DFT-r2SCAN predicts that a 2D form of MoWTaS6 (+2.4% in-plane biaxial strain) has an average nearest-neighbor distance of 2.432 Å, a thickness between the outermost atoms of 3.058 Å, a shortest Ta nearest-neighbour distance of 2.460 Å and a maximum first-shell Ta–neighbour separation r_max of 2.501 Å.